Calculated properties

β-BiTaO4 by Boltzmann equation in r2SCAN -> off-diagonal share of the lattice thermal conductivity at room temperature from r2SCAN Boltzmann transport 31.28 %, lattice thermal conductivity anisotropy ratio κ_max/κ_min at room temperature (BTE, r2SCAN) 1.34, lattice thermal conductivity along the least conductive direction at room temperature (r2SCAN) 1.79 W m-1 K-1, r2SCAN Boltzmann-equation mean phonon linewidth relative to frequency at room temperature 4.00 %, BTE-calculated mean phonon thermal conductivity κph at room temperature using the r²SCAN functional 2.07 W m-1 K-1
Na2Zn2O3 in #14 by Boltzmann equation in r2SCAN -> off-diagonal share of the lattice thermal conductivity at room temperature from r2SCAN Boltzmann transport 25.10 %, lattice thermal conductivity anisotropy ratio κ_max/κ_min at room temperature (BTE, r2SCAN) 1.38, r2SCAN BTE phonon thermal conductivity κph in the direction of poorest heat conduction at room temperature 1.88 W m-1 K-1, average frequency-normalised phonon broadening at room temperature at the r2SCAN level 5.6 %, directionally averaged lattice contribution to the thermal conductivity at room temperature (DFT, r2SCAN) 2.15 W m-1 K-1